Calculations on triclinic ordered WSe<sub>0.5</sub>S<sub>0.5</sub>Te (P1, no. 1) with PET-OMAD-S+D3(BJ) (machine-learned potential) yield a volume of 21 A^3/atom.
Calculations on KCaBr3 (Cmcm) (-0.75% biaxial strain in the (001) plane) with PET-OMat-S (machine-learned potential) yield a volume of 33 A^3/atom.
With HISS, we obtain for AgScSe2 (I-42d) a volume of 28 A^3/atom.
Calculations on tetragonal ordered Mg<sub>0.5</sub>Hg<sub>0.5</sub>BeTe<sub>2</sub> (P-42m, no. 111) with MACE-MPA-0 (machine-learned potential) yield a volume of 29 A^3/atom.
Calculations on tetragonal Mg<sub>2</sub>Y<sub>3</sub>Sc (P4/mmm, no. 123) ([100] axis strained uniaxially by -1.5%) with HSE06 hybrid DFT yield a volume of 28 A^3/atom.
Calculations on NaI2 (C2/m) with PET-OMat-S (machine-learned potential) yield a volume of 41 A^3/atom.
With GAM, we obtain for hexagonal ordered CsZnAs<sub>0.5</sub>Sb<sub>0.5</sub> (P-6m2, no. 187) a volume of 38 A^3/atom.
Calculations on rhombohedral ordered AlP<sub>0.4</sub>As<sub>0.6</sub> (R3m, no. 160) with r²SCAN+rVV10 yield a volume of 22 A^3/atom.